Calculated properties

Compound, Space group, System, Method, Remark, Result
"Si(100)-p(2×2) (bare surface, buckled dimers)", -, "reaction SiCl4 → SiCl3* + Cl*, 1.18 nm² surface unit cell", r2SCAN+rVV10, this method missed its lab check on barriers; a lower path may exist; the path was followed in a higher electronic state, activation barrier from the adsorbed state 0.35 eV; ETS − E(separated reactants) -0.07 eV
La3V2N6, "I4/mmm, No. 139", r2SCAN-relaxed structure, r2SCAN+SOC + Boltzmann transport with a constant mean free path, the same calculation in r2SCAN missed its lab check; so anisotropic that a polycrystal's value can lie far from the mean, "weak-field ordinary Hall coefficient at 295 K with the magnetic field along the a axis -20.4 ×10⁻¹⁰ m³/C; ordinary part of the weak-field Hall coefficient at 295 K for H//c (RH < 0 if electron-like) -6.25 ×10⁻¹⁰ m³/C; ordinary ⟨RH⟩ (295 K, B → 0, orientation average) -15.7 ×10⁻¹⁰ m³/C"
clean α-Al2O3(0001), -, "C atom (bonded to 2 F and C, and to O of the surface) of intact adsorbed hexafluorobutadiene, coverage = 0.73/nm2", r2SCAN ΔSCF on r2SCAN+rVV10 geometries, not checked against measurements, C 1s core-level shift with respect to C bound to 2 F and another C in gaseous C4F6 0.62 eV; initial-state C 1s binding energy shift with respect to C bound to 2 F and another C in gaseous C4F6 1.21 eV; core-hole screening contribution to the C 1s binding energy shift with respect to C bound to 2 F and another C in gaseous C4F6 -0.59 eV
reaction Ta(CH3O)N* → TaN* + CH3O* on N-terminated ε-TaN(10-11), -, -, harmonic transition-state theory on r2SCAN+rVV10//rev-vdW-DF2, the same calculation in rev-vdW-DF2 missed its lab check on barriers, "decadic logarithm of the forward rate coefficient in s⁻¹ at 200 °C -2.8; decadic logarithm of the forward rate coefficient in s⁻¹ at 300 °C -0.2; decadic logarithm of the forward rate coefficient in s⁻¹ at 400 °C 1.5; log10 of the site-normalized backward rate constant in s⁻¹ at unit coverages, 300 °C 2.2"
"amorphous mixed oxide of indium, gallium and zinc in the atomic proportions 10:1:1", -, "O atom (of a hydroxyl; neighbours In at 2.23 Å (which has 6 O), In at 2.35 Å (6 O), In at 2.41 Å (6 O); H at 0.971 Å; 0.97 Å from the defect) at interstitial H (charge +1; as a hydroxyl; nearest metals In at 2.5 Å, In at 2.6 Å, In at 2.6 Å, In at 2.9 Å and In at 3.1 Å), 1 eV smearing, energy calibration from the experimental ZnO peak position", r2SCAN with half a core hole, not checked against measurements; a learned potential made the glass, O K-edge absorption cross section at the 1st of 2 peaks 1.20 Mb; O K-edge absorption cross section at the 2nd of 2 peaks 1.23 Mb
a shorted capacitor of polar (Pca21) Hf0.5Zr0.5O2 (001) between Rh(001) electrodes, -, "8 cation planes thick, ordered alloy, fcc Rh strained to fit the film, abrupt single-domain model, polarization counted from cubic fluorite", PBEsol on r2SCAN+rVV10 geometries, the same calculation in r2SCAN+rVV10 missed its lab check; the electrode is strained by up to 6.2%; an electrode reconstructed; includes any change in the interface's bonding, ΔΦB for electrons (P away from electrode − P toward electrode) -0.37 eV
GaSb, -, yttrium replacing gallium (Y(Ga)), DD-RSH-CAM, -, minimum Y–Sb interatomic distance in charge state 0 2.93 Å; Y dopant offset from the lattice site at q = 0 2.27 Å
gas-phase reaction SiBrCl3 → SiCl3 + Br, -, -, a collision-limit estimate on r2SCAN-D4//PBE0-D3(BJ) with Lindemann falloff, not checked against measurements, log10 of the upper limit to the rate constant in s⁻¹ at 300 °C in 100 Pa of N2 -17.4
amorphous In-Ga-O with In:Ga = 1:1, -, "In atom (bonded to 6 O at 2.07 to 2.65 Å), sample 1, generated by quenching, no defect introduced", LAK on r2SCAN geometries, "such values missed their lab check, which had only other elements; a learned potential made the glass", QCC C_Q for In-115 232 MHz
InGaZnO4 (amorphous), -, "O atom (bonded to 2 In, 1 Ga and 1 Zn at 1.89 to 2.22 Å), sample 7, generated by quenching, no defect introduced", HSE06 on r2SCAN geometries, such values missed their lab check; a learned potential made the glass, ¹⁷O NMR quadrupolar coupling parameter C_Q -3.61 MHz
"(010)-oriented 180° domain boundary in polar orthorhombic Hf0.750Ti0.250O2, space group Pca2_1", -, "tetragonal mode changing sign across the wall, no offset between polar layers, locally Pbca, one random occupation of a 168-site cell", r2SCAN+rVV10, -, a-axis lattice parameter (single domain) 5.210 Å; lattice constant b (of a single domain) 4.938 Å; unit-cell edge c of a single domain 4.990 Å
amorphous Si3N4 with 4.3 NH2 and 4.3 NH per nm², -, "reaction [C11H19O2]* + Mo(CO)6 → [C11H19O2]Mo(CO)5* + CO at a full inhibitor layer of 2,2,6,6-tetramethyl-3,5-heptanedione (enol) (bound by Hthd + NH2* → C11H19O2* + NH3; 1.7 per nm²), 1.16 nm² cell", ωB97M-V//r2SCAN+rVV10, not checked against measurements; its edge-sharing tetrahedra may be unusually reactive; one patch of a glass that a learned potential made; the slab has a lower form, ETS − E(separated reactants) 1.48 eV; activation barrier from the adsorbed state 1.98 eV; ΔEr for forming the adsorbed products from the non-interacting reactants 1.06 eV; reaction energy from the separated reactants to the separated products 1.08 eV
pair of neutral Co and W atoms in vacuum, -, "lowest electronic state found, head-on collision, vs. center-of-mass energy", scalar-relativistic Hartree-Fock, not checked against measurements, closest-approach distance at 300 eV 0.848 Å; closest-approach distance at 1000 eV 0.642 Å; closest-approach distance at 3000 eV 0.4671 Å
"Si(OH)3–NHSi(CH3)3 + H3O⁺(aq) (Si–N acid hydrolysis, SiCN cluster model)", -, "3 additional explicit H₂O, etchant at 1 mol L⁻¹, associative reaction path", ωB97M-V/C-PCM//B3LYP-D4, this method missed its lab check; the vibrations don't confirm a saddle, activation free energy from the separated reactants to the first transition state (Si–O bond formation) at 25 °C 16.2 kJ mol⁻¹
InAl7N8, "Cm, No. 8", "zinc replacing aluminum (Zn(Al)), ordered alloy, Wyckoff position 4b, coordinated by 4 N at an average distance of 1.90 Å", r2SCAN, -, "Q_Bader(Zn), q = -1 1.09 e"
a shorted capacitor of wurtzite GaN (0001) between Ti-ended TiC(111) electrodes, -, "8 cation planes thick, rock-salt TiC strained to fit the film, abrupt single-domain model, planes counted from the interface that the polarization points away from", r2SCAN+rVV10, not checked against measurements, LDOS at EF (cation plane 1) 0.010 per eV per cation; LDOS at EF (cation plane 2) 0.00066 per eV per cation; LDOS at EF (cation plane 3) 0.00012 per eV per cation; LDOS at EF (cation plane 4) 2.7e-05 per eV per cation; LDOS at EF (cation plane 5) 0.00013 per eV per cation; LDOS at EF (cation plane 6) 0.00087 per eV per cation